a free-standing (-111) film of 5 cation layers cut from monoclinic (P21/c) Hf0.5Zr0.5O2, Hf and Zr in alternate planes, with 4 HF taken up on each face per 44 Å² cell | r2SCAN+rVV10 (remark: not checked against measurements; sensitive to the arrangement of H) | ⟨M–O⟩ bond length of 3-coordinated O at the lower-vacuum-level termination 2.09 Å | average Bader charge of O bonded to 3 cations at the surface with the lower vacuum level -1.30 e | ⟨M–O⟩ bond length of 4-coordinated O at the lower-vacuum-level termination 2.18 Å | average Bader charge of O bonded to 4 cations at the surface with the lower vacuum level -1.34 e | average bond length of 1-fold cation-coordinated H₂O at the termination with the lower vacuum level 2.31 Å | average partial charge (Bader) on H₂O attached to 1 cation on the face where the vacuum level is lower 0.05 e
free-standing cubic (P-43m) HfO₂(111) slab with 5 cation layers, 2 H₂O(ads) per side per cell, cell area 44 Å² | r2SCAN+rVV10 (remark: not checked against measurements; the film left that phase as it relaxed, and what it became depends on the search; sensitive to the arrangement of H) | ⟨M–O⟩ bond length of 3-coordinated O at the lower-vacuum-level termination 2.12 Å | average Bader charge of O bonded to 3 cations at the surface with the lower vacuum level -1.33 e | ⟨M–O⟩ bond length of 4-coordinated O at the lower-vacuum-level termination 2.24 Å | average Bader charge of O bonded to 4 cations at the surface with the lower vacuum level -1.35 e | average bond length of 1-fold cation-coordinated OH at the termination with the lower vacuum level 2.01 Å | average partial charge (Bader) on OH attached to 1 cation on the face where the vacuum level is lower -0.66 e
freestanding ZrO₂ membrane with (100) faces and 6 cation layers, derived from the polar oIII polymorph (Pca2_1), polar axis [001], H₂O-covered surfaces (4 H₂O/26 Å² each) | r2SCAN+rVV10 (remark: not checked against measurements; some molecules are loosely bound and turn easily; sensitive to the arrangement of H) | ⟨M–O⟩ bond length of 3-coordinated O at the lower-vacuum-level termination 2.14 Å | average Bader charge of O bonded to 3 cations at the surface with the lower vacuum level -1.34 e | average bond length of 1-fold cation-coordinated OH at the termination with the lower vacuum level 2.16 Å | average partial charge (Bader) on OH attached to 1 cation on the face where the vacuum level is lower -0.71 e | average cation–OH bond length for OH coordinated to 2 cations on the lower-vacuum-level face 2.15 Å | atoms-in-molecules (AIM) charge averaged over OH species bonded to 2 cations on the face with the lower-lying vacuum level -0.68 e